| formula | system | functional | remark | result |
|---|---|---|---|---|
| the gas-phase reaction GeH2 → Ge + H2 | - | ωB97M-V//PBE0-D3(BJ) | not checked against measurements | ΔrH(298 K) 125.0 kJ mol⁻¹; reaction Gibbs energy, ΔrG, at T = 298 K and p = 1 bar 102 kJ mol⁻¹; reaction Gibbs energy, ΔrG, at T = 500 K and p = 1 bar 85 kJ mol⁻¹; reaction Gibbs energy, ΔrG, at T = 700 K and p = 1 bar 66 kJ mol⁻¹ |
| the gas-phase reaction Hf(NMe2)3(OEt) → HfH(NMe2)3 + MeCHO | - | ωB97M-V//PBE0-D3(BJ) | not checked against measurements | ΔrH(298 K) 225.8 kJ mol⁻¹; reaction Gibbs energy, ΔrG, at T = 298 K and p = 1 bar 181 kJ mol⁻¹; reaction Gibbs energy, ΔrG, at T = 500 K and p = 1 bar 147 kJ mol⁻¹; reaction Gibbs energy, ΔrG, at T = 700 K and p = 1 bar 113 kJ mol⁻¹ |
| gas-phase reaction Co(MeCp)(chd) + H2 → CoH(chd) + MeCpH | chd: 1,3-cyclohexadiene | r2SCAN-D4//PBE0-D3(BJ) | not checked against measurements | ΔrH(298 K) 239.4 kJ mol⁻¹ |
| homogeneous gas-phase protolytic reaction between NbCl5 and H2O2 producing Nb(OOH)Cl4 and HCl | - | ωB97M-V//ωB97X-D3(BJ) | this method missed its lab check on transition metals' reaction enthalpies | reaction enthalpy ΔHr (298 K) -29.2 kJ mol⁻¹; reaction free energy ΔG at 100 °C and 1 bar -23.0 kJ mol⁻¹; reaction free energy ΔG at 200 °C and 1 bar -21.6 kJ mol⁻¹; reaction free energy ΔG at 300 °C and 1 bar -20.4 kJ mol⁻¹; reaction free energy ΔG at 400 °C and 1 bar -19.3 kJ mol⁻¹ |
| the gas-phase reaction EtCpH → EtCp + H | EtCpH: 1-ethylcyclopentadiene | rev-vdW-DF2//PBE0-D3(BJ) | not checked against measurements | heat of reaction, ΔH, at 298 K 332.8 kJ mol⁻¹ |
| insertion reaction WOCl4 + SiCl2 → WO(SiCl3)Cl3 in the gas phase | - | PW6B95-D3(BJ)//ωB97X-D3(BJ) | the same calculation in ωB97M-V missed its lab check on transition metals' reaction enthalpies | reaction enthalpy ΔHr (298 K) -161.1 kJ mol⁻¹ |
| gas-phase reaction Ni(PF3)4 → Ni(PF3)3 + PF3 | - | CCSD(T)//PBE0-D3(BJ) | the same calculation in ωB97M-V missed its lab check | heat of reaction, ΔH, at 298 K 159.2 kJ mol⁻¹ |
| gas-phase reaction Al(C2H5)Cl2 → Al(C2H5)Cl + Cl | - | r2SCAN-D4//PBE0-D3(BJ) | not checked against measurements | heat of reaction, ΔH, at 298 K 487.9 kJ mol⁻¹ |
| gas-phase abstraction Ru(EtCp)(dmpd) + OH → Ru(cyclo[C(CHCH3)CHCHCHCH])(dmpd) + H2O | dmpd: 2,4-dimethylpentadienyl | PBE0-D3(BJ)//ωB97X-D3(BJ) | the same calculation in ωB97M-V missed its lab check on transition metals' reaction enthalpies | reaction enthalpy ΔHr (298 K) -118.1 kJ mol⁻¹ |
| vapor-phase conversion of SiF4 and Al(CH3)3 into SiF3CH3 and Al(CH3)2F by exchange of ligands | - | CCSD(T)//ωB97X-D3(BJ) | not checked against measurements | reaction enthalpy ΔHr (298 K) -67.8 kJ mol⁻¹ |
| vapor-phase conversion of WF6 and SiH(CH3)3 into WHF5 and SiF(CH3)3 by exchange of ligands | - | CCSD(T)//ωB97X-D3(BJ) | not checked against measurements | reaction enthalpy ΔHr (298 K) 12.2 kJ mol⁻¹ |
| insertion reaction ZnCl2 + SiH2 → Zn(SiH2Cl)Cl in the gas phase | - | PBE0-D3(BJ)//ωB97X-D3(BJ) | - | reaction enthalpy ΔHr (298 K) -242.6 kJ mol⁻¹ |
| gas-phase reaction ScCp2Cl → ScCp2 + Cl | - | RPBE//PBE0-D3(BJ) | not checked against measurements | heat of reaction, ΔH, at 298 K 444.3 kJ mol⁻¹ |
| gas-phase reaction Ir(acac)3 + H2 → IrH(acac)2 + Hacac | acac: acetylacetonato | ωB97M(2)//PBE0-D3(BJ) | not checked against measurements | ΔrH(298 K) 90.8 kJ mol⁻¹ |
| the gas-phase oxidative addition RhCl(PF3)2 + SiH4 → RhH(SiH3)Cl(PF3)2 | - | PBE0-D3(BJ)//ωB97X-D3(BJ) | the same calculation in ωB97M-V missed its lab check on transition metals' reaction enthalpies | reaction enthalpy ΔHr (298 K) -88.1 kJ mol⁻¹ |
| gas-phase reaction SeH(NiPr2) → Se + HNiPr2 | - | CCSD(T)//PBE0-D3(BJ) | not checked against measurements | ΔrH(298 K) 111.0 kJ mol⁻¹ |
| gas-phase reaction SbH2(vinyl) → SbH3 + C2H2 | - | r2SCAN-D4//PBE0-D3(BJ) | not checked against measurements | ΔrH(298 K) 158.2 kJ mol⁻¹ |
| gas-phase metathesis of InF3 with SiH3N(CH3)2 to form In(N(CH3)2)F2 and SiH3F | - | r2SCAN-D4//ωB97X-D3(BJ) | not checked against measurements | reaction enthalpy ΔHr (298 K) -48.6 kJ mol⁻¹ |
| gas-phase reaction InMe2(NiPr2) → InMe2(NHiPr) + propene | - | ωB97M(2)//PBE0-D3(BJ) | not checked against measurements | ΔrH(298 K) 68.8 kJ mol⁻¹ |
| the gas-phase reaction Co(acac)(C2H4)2 + H2 → CoH(C2H4)2 + Hacac | acac: acetylacetonato | PBE0-D3(BJ) | not checked against measurements; a ground state's spin is unsure | ΔrH(298 K) 131.3 kJ mol⁻¹; ΔS_rxn at 298 K and 1 bar 72 J/(mol K) |
| the gas-phase ligand exchange SnCl4 + Al(C2H5)3 → Sn(C2H5)Cl3 + Al(C2H5)2Cl | - | PW6B95-D3(BJ)//ωB97X-D3(BJ) | not checked against measurements | reaction enthalpy ΔHr (298 K) -118.5 kJ mol⁻¹ |
| homogeneous gas-phase protolytic reaction between RhH(CO)4 and CH3OH producing Rh(CH3O)(CO)4 and H2 | - | r2SCAN-D4//ωB97X-D3(BJ) | the same calculation in ωB97M-V missed its lab check on transition metals' reaction enthalpies | reaction enthalpy ΔHr (298 K) 91.3 kJ mol⁻¹ |
| gas-phase reaction GaH2(CF3) → GaH + CHF3 | - | PBE0-D3(BJ) | not checked against measurements | ΔrH(298 K) 34.2 kJ mol⁻¹; ΔS_rxn at 298 K and 1 bar 119 J/(mol K) |
| vapor-phase conversion of HfCl4 and Al(CH3)3 into Hf(CH3)Cl3 and Al(CH3)2Cl by exchange of ligands | - | CCSD(T)//ωB97X-D3(BJ) | not checked against measurements | reaction enthalpy ΔHr (298 K) 12.3 kJ mol⁻¹ |